Computed values

Calculations on the Si vacancy near the interface of a SiO₂ layer on 4H-SiC(1-100) (interface 2, 3.8 Å deep in SiC (4H polytype), site with C coordination number 4) with HSE06 hybrid DFT (remark: one site in one model; the defect moves or rebonds away from this site; this method missed its lab check) yield an optical transition level for charge +2 → +1 above E_V of 4H-SiC of 1.59 eV, an E_relax after vertical transition (+2 → +1) of 0.38 eV, an optical transition level for charge +1 → +2 above E_V of 4H-SiC of 0.82 eV, an E_relax after vertical transition (+1 → +2) of 0.39 eV and a mass-weighted distortion ΔQ (+2/+1) of 0.8 amu^½ Å.